{"formula": "lead titanate", "sg": "#221", "case": "lattice fixed to that of PbZrO3", "xc": "revPBE", "remark": "doubtful", "me* [m₀]": 0.81}
{"formula": "Al2Ga2O8Si", "sg": "#12", "xc": "DFT-r2SCAN", "me* [m₀]": 0.36}